Relaxed structures from a DFT study of RuH(PF3)2 adsorbed on Ru/Si-terminated CsCl-type RuSi(110) precovered with 12.3 Si per nm²

They can include metastable forms and reference structures, such as a clean host or a free molecule. Learned potentials proposed many of the starting structures, and made any amorphous part.

A slab (F6HP2Ru33Si44), relaxed in rev-vdW-DF2 with the first 32 atoms held:
86
Lattice="10.1525 0 0 -3.3842 9.5719 0 0 0 25" pbc="T T F"
Ru 0.846 1.196 6
Si 3.384 1.196 6
Ru 5.922 1.196 6
Si 8.46 1.196 6
Si 0 3.59 6
Ru 2.538 3.59 6
Si 5.076 3.59 6
Ru 7.614 3.59 6
Ru -0.846 5.982 6
Si 1.692 5.982 6
Ru 4.23 5.982 6
Si 6.768 5.982 6
Si -1.692 8.375 6
Ru 0.846 8.375 6
Si 3.384 8.375 6
Ru 5.922 8.375 6
Si 0 0 8.072
Ru 2.538 0 8.072
Si 5.076 0 8.072
Ru 7.614 0 8.072
Ru -0.846 2.393 8.072
Si 1.692 2.393 8.072
Ru 4.23 2.393 8.072
Si 6.768 2.393 8.072
Si -1.692 4.786 8.072
Ru 0.846 4.786 8.072
Si 3.384 4.786 8.072
Ru 5.922 4.786 8.072
Ru -2.538 7.179 8.072
Si 0 7.179 8.072
Ru 2.538 7.179 8.072
Si 5.076 7.179 8.072
Ru 0.852 1.205 10.129
Si 8.489 1.225 10.117
Si 5.054 3.562 10.124
Ru 7.643 3.581 10.131
Si 6.764 5.943 10.136
Ru 4.215 5.991 10.095
Ru 0.829 8.377 10.14
Si 3.386 8.398 10.103
Ru 5.931 8.361 10.107
Si 3.371 1.174 10.205
Ru 5.883 1.227 10.164
Si 0.003 3.6 10.197
Ru 2.525 3.607 10.236
Ru -0.814 5.956 10.206
Si 1.697 5.999 10.216
Si -1.716 8.342 10.153
Ru 7.693 0.081 12.146
Ru 5.846 4.662 12.101
Si 5.081 7.168 12.135
Si 5.085 0.008 12.169
Si 1.669 2.325 12.184
Ru -0.789 2.418 12.232
Si 6.809 2.42 12.211
Si 3.434 4.975 12.159
Ru 7.502 7.081 12.244
Si -0.018 7.183 12.166
Ru 2.643 7.331 12.172
Ru -0.931 9.465 12.204
Si 6.765 9.536 12.153
Si 8.453 4.758 12.258
Ru 4.156 2.31 12.407
Ru 0.918 4.892 12.487
Si 2.741 3.816 14.132
Si 4.204 8.338 14.242
Si 7.897 1.35 14.257
Si 4.014 0.725 14.417
Si 4.96 4.666 14.402
Si 1.858 8.177 14.43
Si 1.69 0.232 14.55
Si 5.691 2.439 14.547
Si 6.079 6.784 14.47
Si -1.763 7.446 14.516
Si 0.026 2.049 14.552
Si 0.409 6.303 14.551
Ru 0.807 4.135 15.52
F 7.641 4.365 15.995
H 1.497 5.626 15.956
P -1.073 4.271 16.67
P 1.948 3.414 17.25
F 3.462 3.836 17.419
F 2.13 1.873 17.564
F 8.727 3.101 17.677
F -1.271 5.468 17.688
F 1.467 3.857 18.688

A slab (F6HP2Ru33Si44), relaxed in rev-vdW-DF2 with the first 32 atoms held:
86
Lattice="10.1525 0 0 -3.3842 9.5719 0 0 0 25" pbc="T T F"
Ru 0.846 1.196 6
Si 3.384 1.196 6
Ru 5.922 1.196 6
Si 8.46 1.196 6
Si 0 3.59 6
Ru 2.538 3.59 6
Si 5.076 3.59 6
Ru 7.614 3.59 6
Ru -0.846 5.982 6
Si 1.692 5.982 6
Ru 4.23 5.982 6
Si 6.768 5.982 6
Si -1.692 8.375 6
Ru 0.846 8.375 6
Si 3.384 8.375 6
Ru 5.922 8.375 6
Si 0 0 8.072
Ru 2.538 0 8.072
Si 5.076 0 8.072
Ru 7.614 0 8.072
Ru -0.846 2.393 8.072
Si 1.692 2.393 8.072
Ru 4.23 2.393 8.072
Si 6.768 2.393 8.072
Si -1.692 4.786 8.072
Ru 0.846 4.786 8.072
Si 3.384 4.786 8.072
Ru 5.922 4.786 8.072
Ru -2.538 7.179 8.072
Si 0 7.179 8.072
Ru 2.538 7.179 8.072
Si 5.076 7.179 8.072
Ru 0.85 1.209 10.126
Si 8.489 1.227 10.115
Si 5.054 3.56 10.12
Ru 7.643 3.581 10.122
Si 6.764 5.945 10.125
Ru 4.213 5.993 10.094
Ru 0.828 8.376 10.145
Si 3.386 8.397 10.107
Ru 5.928 8.365 10.104
Si 3.372 1.173 10.208
Ru 5.883 1.224 10.165
Si 0.009 3.608 10.198
Ru 2.534 3.602 10.234
Ru -0.815 5.96 10.206
Si 1.695 5.996 10.231
Si -1.716 8.342 10.153
Ru 5.853 4.665 12.085
Si 5.078 7.17 12.144
Si 6.763 9.536 12.141
Si 5.082 0.006 12.174
Ru 7.699 0.087 12.152
Si 1.674 2.327 12.185
Ru -0.792 2.43 12.222
Si 6.808 2.421 12.209
Si 8.448 4.759 12.25
Si 3.441 4.975 12.171
Ru 7.495 7.078 12.232
Si -0.017 7.183 12.197
Ru 2.645 7.332 12.175
Ru -0.939 9.47 12.2
Ru 4.167 2.311 12.413
Ru 0.936 4.886 12.463
Si 2.773 3.807 14.157
Si 4.211 8.356 14.25
Si 7.922 1.376 14.255
Si 4.038 0.734 14.429
Si 4.997 4.678 14.383
Si 1.867 8.168 14.44
Si 1.707 0.277 14.55
Si 0.054 2.111 14.527
Si 6.095 6.811 14.477
Si -1.734 7.49 14.472
Si 5.713 2.448 14.555
Si 0.406 6.306 14.558
Ru 0.879 4.132 15.586
F 7.722 4.382 16.004
H 1.243 2.856 16.544
P -1.01 4.316 16.721
F 3.115 6.313 16.918
P 2.274 4.973 17.085
F 3.485 4.058 17.529
F -1.233 5.558 17.677
F 8.769 3.19 17.765
F 1.716 5.276 18.532

A slab (F6HP2Ru33Si44), relaxed in rev-vdW-DF2 with the first 32 atoms held:
86
Lattice="10.1525 0 0 -3.3842 9.5719 0 0 0 25" pbc="T T F"
Ru 0.846 1.196 6
Si 3.384 1.196 6
Ru 5.922 1.196 6
Si 8.46 1.196 6
Si 0 3.59 6
Ru 2.538 3.59 6
Si 5.076 3.59 6
Ru 7.614 3.59 6
Ru -0.846 5.982 6
Si 1.692 5.982 6
Ru 4.23 5.982 6
Si 6.768 5.982 6
Si -1.692 8.375 6
Ru 0.846 8.375 6
Si 3.384 8.375 6
Ru 5.922 8.375 6
Si 0 0 8.072
Ru 2.538 0 8.072
Si 5.076 0 8.072
Ru 7.614 0 8.072
Ru -0.846 2.393 8.072
Si 1.692 2.393 8.072
Ru 4.23 2.393 8.072
Si 6.768 2.393 8.072
Si -1.692 4.786 8.072
Ru 0.846 4.786 8.072
Si 3.384 4.786 8.072
Ru 5.922 4.786 8.072
Ru -2.538 7.179 8.072
Si 0 7.179 8.072
Ru 2.538 7.179 8.072
Si 5.076 7.179 8.072
Ru 0.85 1.209 10.126
Si 8.489 1.227 10.114
Si 5.054 3.56 10.12
Ru 7.643 3.581 10.122
Si 6.764 5.945 10.126
Ru 4.213 5.992 10.094
Ru 0.828 8.376 10.144
Si 3.386 8.397 10.106
Ru 5.928 8.364 10.104
Si 3.372 1.173 10.207
Ru 5.884 1.224 10.164
Si 0.009 3.609 10.198
Ru 2.534 3.602 10.233
Ru -0.815 5.96 10.206
Si 1.695 5.996 10.231
Si -1.715 8.343 10.153
Ru 5.853 4.665 12.085
Si 5.078 7.17 12.143
Si 6.763 9.536 12.142
Si 5.082 0.006 12.174
Ru 7.699 0.087 12.151
Si 1.674 2.327 12.185
Ru -0.792 2.431 12.222
Si 6.809 2.421 12.209
Si 8.448 4.76 12.25
Si 3.441 4.974 12.171
Ru 7.495 7.079 12.233
Si -0.017 7.183 12.198
Ru 2.645 7.332 12.175
Ru -0.938 9.471 12.2
Ru 4.167 2.311 12.413
Ru 0.936 4.886 12.462
Si 2.776 3.806 14.158
Si 4.211 8.357 14.249
Si 7.923 1.376 14.255
Si 4.039 0.734 14.429
Si 4.999 4.678 14.384
Si 1.866 8.168 14.44
Si 1.708 0.277 14.549
Si 0.056 2.111 14.526
Si 6.095 6.812 14.477
Si -1.734 7.489 14.473
Si 5.714 2.449 14.555
Si 0.405 6.305 14.559
Ru 0.882 4.131 15.587
F 7.727 4.38 15.989
H 1.251 2.857 16.545
P -1.01 4.301 16.716
F 3.11 6.325 16.912
P 2.274 4.983 17.085
F 3.487 4.075 17.535
F 8.759 3.16 17.74
F -1.24 5.529 17.689
F 1.712 5.291 18.529

A slab (F6HP2Ru33Si44), relaxed in rev-vdW-DF2 with the first 32 atoms held:
86
Lattice="10.1525 0 0 -3.3842 9.5719 0 0 0 25" pbc="T T F"
Ru 0.846 1.196 6
Si 3.384 1.196 6
Ru 5.922 1.196 6
Si 8.46 1.196 6
Si 0 3.59 6
Ru 2.538 3.59 6
Si 5.076 3.59 6
Ru 7.614 3.59 6
Ru -0.846 5.982 6
Si 1.692 5.982 6
Ru 4.23 5.982 6
Si 6.768 5.982 6
Si -1.692 8.375 6
Ru 0.846 8.375 6
Si 3.384 8.375 6
Ru 5.922 8.375 6
Si 0 0 8.072
Ru 2.538 0 8.072
Si 5.076 0 8.072
Ru 7.614 0 8.072
Ru -0.846 2.393 8.072
Si 1.692 2.393 8.072
Ru 4.23 2.393 8.072
Si 6.768 2.393 8.072
Si -1.692 4.786 8.072
Ru 0.846 4.786 8.072
Si 3.384 4.786 8.072
Ru 5.922 4.786 8.072
Ru -2.538 7.179 8.072
Si 0 7.179 8.072
Ru 2.538 7.179 8.072
Si 5.076 7.179 8.072
Ru 0.85 1.209 10.126
Si 8.489 1.227 10.114
Si 5.054 3.56 10.12
Ru 7.644 3.581 10.122
Si 6.764 5.945 10.125
Ru 4.213 5.993 10.094
Ru 0.828 8.376 10.145
Si 3.386 8.397 10.106
Ru 5.928 8.365 10.104
Si 3.372 1.173 10.207
Ru 5.884 1.224 10.164
Si 0.009 3.609 10.198
Ru 2.534 3.602 10.233
Ru -0.815 5.96 10.206
Si 1.695 5.996 10.231
Si -1.716 8.343 10.153
Ru 5.853 4.665 12.084
Si 5.078 7.17 12.144
Si 6.763 9.536 12.141
Si 5.081 0.006 12.173
Ru 7.699 0.088 12.151
Si 1.674 2.327 12.185
Ru -0.791 2.431 12.222
Si 6.809 2.421 12.209
Si 8.448 4.759 12.25
Si 3.442 4.975 12.171
Ru 7.495 7.079 12.233
Si -0.017 7.183 12.198
Ru 2.645 7.333 12.175
Ru -0.939 9.471 12.2
Ru 4.167 2.311 12.413
Ru 0.937 4.886 12.462
Si 2.776 3.807 14.158
Si 4.211 8.358 14.249
Si 7.924 1.377 14.255
Si 4.039 0.735 14.429
Si 4.999 4.679 14.384
Si 1.867 8.169 14.439
Si 1.708 0.278 14.55
Si 0.056 2.113 14.526
Si 6.095 6.813 14.478
Si -1.734 7.49 14.472
Si 5.715 2.449 14.555
Si 0.405 6.306 14.559
Ru 0.884 4.133 15.587
F 7.729 4.385 15.991
H 1.258 2.861 16.546
P -1.008 4.302 16.717
F 3.103 6.334 16.917
P 2.275 4.986 17.084
F 3.496 4.083 17.527
F 8.76 3.159 17.738
F -1.236 5.528 17.694
F 1.715 5.284 18.532

A slab (F6HP2Ru33Si44), relaxed in rev-vdW-DF2 with the first 32 atoms held:
86
Lattice="10.1525 0 0 -3.3842 9.5719 0 0 0 25" pbc="T T F"
Ru 0.846 1.196 6
Si 3.384 1.196 6
Ru 5.922 1.196 6
Si 8.46 1.196 6
Si 0 3.59 6
Ru 2.538 3.59 6
Si 5.076 3.59 6
Ru 7.614 3.59 6
Ru -0.846 5.982 6
Si 1.692 5.982 6
Ru 4.23 5.982 6
Si 6.768 5.982 6
Si -1.692 8.375 6
Ru 0.846 8.375 6
Si 3.384 8.375 6
Ru 5.922 8.375 6
Si 0 0 8.072
Ru 2.538 0 8.072
Si 5.076 0 8.072
Ru 7.614 0 8.072
Ru -0.846 2.393 8.072
Si 1.692 2.393 8.072
Ru 4.23 2.393 8.072
Si 6.768 2.393 8.072
Si -1.692 4.786 8.072
Ru 0.846 4.786 8.072
Si 3.384 4.786 8.072
Ru 5.922 4.786 8.072
Ru -2.538 7.179 8.072
Si 0 7.179 8.072
Ru 2.538 7.179 8.072
Si 5.076 7.179 8.072
Ru 0.849 1.21 10.116
Si 3.371 1.187 10.131
Ru 2.556 3.59 10.133
Ru -0.877 5.962 10.102
Si 1.678 6.003 10.104
Si -1.715 8.348 10.086
Ru 0.837 8.378 10.084
Si 3.398 8.414 10.136
Ru 5.933 8.357 10.13
Ru 5.935 1.207 10.17
Si 8.487 1.221 10.204
Si 0.013 3.613 10.161
Ru 4.255 5.973 10.155
Si 6.757 5.959 10.171
Si 5.067 3.578 10.258
Ru 7.588 3.583 10.252
Ru 0.869 4.894 12.131
Si 3.296 4.904 12.138
Si -0.032 7.165 12.108
Ru 2.534 7.282 12.143
Si -3.353 9.547 12.129
Ru -0.899 9.455 12.145
Si 5.06 0.035 12.151
Ru 7.71 0.01 12.222
Ru 4.149 2.314 12.248
Si 1.726 2.378 12.212
Ru 7.61 7.078 12.208
Si 5.01 7.195 12.249
Ru -0.706 2.425 12.287
Si 6.815 2.38 12.34
Si -1.661 4.758 12.269
Ru 5.79 4.805 12.429
Si 4.153 3.944 14.194
Si 1.072 6.721 14.296
Si 6.416 6.733 14.319
Si -1.22 7.835 14.252
Si 2.653 8.587 14.273
Si 4.787 1.149 14.439
Si 8.641 1.497 14.424
Si 1.811 4.474 14.393
Si 2.44 0.649 14.467
Si 4.994 8.711 14.526
Si 0.718 2.359 14.567
Si 6.613 2.671 14.752
Ru 5.925 4.774 15.62
H 4.938 6.089 15.875
F -0.922 4.925 15.992
P 7.817 5.016 16.726
P 4.772 4.181 17.404
F 3.214 4.459 17.449
F -2.016 6.319 17.571
F 4.715 2.677 17.904
F 8.146 3.967 17.869
F 5.129 4.845 18.79
